TbCoGe (terbium cobalt germanide) (space group Pnma) | r2SCAN | formation energy from the elements -0.64 eV atom⁻¹
intermetallic WCr3 (space group Cmcm) | r2SCAN | Fermi-level DOS including spin-orbit effects 0.21 per eV per atom | atomisation energy per atom including spin-orbit effects 4.37 eV atom⁻¹
HfTaCN (space group R3m) | r2SCAN | elastic stiffness constant C11 542 GPa | elastic stiffness constant C12 168 GPa | elastic stiffness constant C13 190 GPa | elastic stiffness constant C33 507 GPa | elastic stiffness constant C44 206 GPa | elastic stiffness constant C14 39.8 GPa
KSrZnF6 (space group Imma) | r2SCAN | magnetic moment 0.00 μ_B/atom